Simulation summary

Within DFT-r2SCAN, Er2PtAu (Pmc21) is found to have a ρ of 13.70 g/cc, a signed distance to the hull of all other phases (positive above) of 6 meV per atom and a density of states at the Fermi level of 0.49 per eV per atom. Within r²SCAN+rVV10, monoclinic Ag2HgSnSe2S2 (C2, No. 5) is found to have a ρ of 6.08 g/cc, a signed distance to the hull of all other phases (positive above) of 26 meV per atom and a cohesive energy Ec of 3.04 eV/atom. Within DFT-r2SCAN, orthorhombic Y3SiS2 (Immm, No. 71) is found to have a ρ of 4.39 g/cc, a signed distance to the hull of all other phases (positive above) of -7 meV per atom, a cohesive energy Ec of 5.70 eV/atom and a density of states at the Fermi level of 0.26 per eV per atom. Within revTPSS, cubic FeCo7 (Fm-3m, No. 225) is found to have a ρ of 9.21 g/cc and a density of states at the Fermi level of 0.88 per eV per atom. Within DFT-r2SCAN, tetragonal ordered Hf0.8Ti0.2C (I4/m, No. 87) is found to have a ρ of 11.31 g/cc, a signed distance to the hull of all other phases (positive above) of 34 meV per atom, a cohesive energy Ec of 7.85 eV/atom and a density of states at the Fermi level of 0.12 per eV per atom. In experiments on ZnTi1.5O4 (alloy, spinel, Fd-3m), the density is 4.52 g/cm³ (X-ray density). hexagonal Zn2Ti3O8 (P63mc, No. 186) was studied in r²SCAN+U, where its ρ equals 4.70 g/cc and its signed distance to the hull of all other phases (positive above) equals 42 meV per atom. Within DFT-r2SCAN, orthorhombic CeFe2Ga8 (Pbam, No. 55) is found to have a ρ of 7.46 g/cc, a signed distance to the hull of all other phases (positive above) of -1 meV per atom, a cohesive energy Ec of 3.57 eV/atom and a density of states at the Fermi level of 0.36 per eV per atom. hexagonal CaSn2P2 (P63/mmc, No. 194) was studied in r²SCAN+rVV10, where its ρ equals 3.93 g/cc, its signed distance to the hull of all other phases (positive above) equals 57 meV per atom and its cohesive energy Ec equals 3.79 eV/atom. Within r²SCAN+rVV10, tetragonal Sc2MoO6 (P42/mnm, No. 136) is found to have a ρ of 4.48 g/cc, a signed distance to the hull of all other phases (positive above) of 24 meV per atom and a cohesive energy Ec of 6.61 eV/atom. rhombohedral Ni3Pd4 (R-3m, No. 166) was studied in DFT-r2SCAN, where its ρ equals 10.62 g/cc, its signed distance to the hull of all other phases (positive above) equals 30 meV per atom, its cohesive energy Ec equals 4.32 eV/atom and its density of states at the Fermi level equals 0.42 per eV per atom. Within r²SCAN+U, monoclinic Ni2Co(PO4)2 (P21, No. 4) is found to have a ρ of 4.31 g/cc and a signed distance to the hull of all other phases (positive above) of 2 meV per atom. Within r²SCAN+rVV10, AgCd2InS4 (I-42m) is found to have a ρ of 4.85 g/cc, a signed distance to the hull of all other phases (positive above) of 5 meV per atom and a cohesive energy Ec of 3.25 eV/atom. hexagonal ordered Hf0.5Zr0.5 (P-6m2, No. 187) was studied in DFT-r2SCAN, where its ρ equals 9.77 g/cc, its signed distance to the hull of all other phases (positive above) equals 31 meV per atom, its cohesive energy Ec equals 6.02 eV/atom and its density of states at the Fermi level equals 0.68 per eV per atom. Within DFT-r2SCAN, hexagonal CaNi2Si (P63/mmc, No. 194) is found to have a ρ of 4.61 g/cc, a signed distance to the hull of all other phases (positive above) of -29 meV per atom, a cohesive energy Ec of 4.55 eV/atom and a density of states at the Fermi level of 0.54 per eV per atom. monoclinic K3TiSe3 (P21/c, No. 14) was studied in r²SCAN+rVV10, where its ρ equals 3.14 g/cc, its signed distance to the hull of all other phases (positive above) equals 3 meV per atom and its cohesive energy Ec equals 3.67 eV/atom. tetragonal AgCuZnGeTe4 (I-4, No. 82) was studied in DFT-r2SCAN, where its ρ equals 5.91 g/cc, its signed distance to the hull of all other phases (positive above) equals 3 meV per atom and its cohesive energy Ec equals 2.88 eV/atom. Within DFT-r2SCAN, tetragonal YTa2Ga4 (I4/mmm, No. 139) is found to have a ρ of 9.74 g/cc, a signed distance to the hull of all other phases (positive above) of 50 meV per atom, a cohesive energy Ec of 4.95 eV/atom and a density of states at the Fermi level of 0.35 per eV per atom. triclinic Y4Ti3O12 (P1, No. 1) was studied in DFT-r2SCAN, where its ρ equals 4.89 g/cc, its signed distance to the hull of all other phases (positive above) equals 42 meV per atom and its cohesive energy Ec equals 7.05 eV/atom. Y2Pd7Al12 (P-6) was studied in DFT-r2SCAN, where its ρ equals 5.93 g/cc, its signed distance to the hull of all other phases (positive above) equals 31 meV per atom, its cohesive energy Ec equals 4.62 eV/atom and its density of states at the Fermi level equals 0.20 per eV per atom. In experiments on Cu2ZnSnSe4 (I-4), the density is 5.689 g/cm³ (tetragonal). kesterite Cu2ZnSnSe4 (I-4) was studied in DFT-r2SCAN, where its ρ equals 5.63 g/cc, its signed distance to the hull of all other phases (positive above) equals 6 meV per atom and its cohesive energy Ec equals 3.30 eV/atom. Within DFT-r2SCAN, hexagonal Fe6Si2B (P-62m, No. 189) is found to have a ρ of 6.94 g/cc, a signed distance to the hull of all other phases (positive above) of -21 meV per atom, a cohesive energy Ec of 5.10 eV/atom and a density of states at the Fermi level of 0.36 per eV per atom. Within r²SCAN+rVV10, tetragonal Cs3PdF5 (P4/mbm, No. 127) is found to have a ρ of 5.01 g/cc, a signed distance to the hull of all other phases (positive above) of -13 meV per atom and a cohesive energy Ec of 3.78 eV/atom. Within DFT-r2SCAN, Ti3SiN (Cmcm) is found to have a ρ of 4.74 g/cc, a signed distance to the hull of all other phases (positive above) of -38 meV per atom, a cohesive energy Ec of 5.99 eV/atom and a density of states at the Fermi level of 0.46 per eV per atom. monoclinic BaLaF5 (P21/c, No. 14) was studied in DFT-r2SCAN, where its ρ equals 5.66 g/cc, its signed distance to the hull of all other phases (positive above) equals 27 meV per atom and its cohesive energy Ec equals 5.83 eV/atom.